Computed values

## perovskite SrTiO3 with 4 Ba for Sr in 8 formula units, one quasi-random cell, (001) film clamped to the lattice of SrRuO3, space group P42mc, pseudocubic axes a ≤ b
DFT-LDA results
remark: the same calculation in r2SCAN+rVV10 missed its lab check; for one orientation of the dopants; the cell is polar, so this may be a frozen ferroelectric's response; r2SCAN+rVV10 missed a lab check of how strain shifts anatase's soft mode; omits the quantum motion that keeps real SrTiO3 non-polar
wavenumber of the soft transverse optical phonon polarised along a: 98 cm^-1
wavenumber of the soft transverse optical phonon polarised along b: 98 cm^-1
frequency of the c-polarised soft phonon: 106 cm^-1
relative contribution of the soft mode to the lattice dielectric constant along a: 0.44
soft-mode fraction of the ionic dielectric constant along b: 0.44
fractional soft-mode contribution to ε_ion along c: 0.12